Simulation summary

Q: What does r²SCAN+U give for CoScO3 (Pnma)?
A: The gap slope with pressure is 2.2 meV/GPa, the theoretical gap slope with log volume is -0.52 eV, the theoretical least direct gap slope with log volume is -1.83 eV and the hydrostatic bulk modulus is 234 GPa.

Q: What does r²SCAN give for FeRuPtGa (F-43m)?
A: The theoretical band gap is 0.00 eV.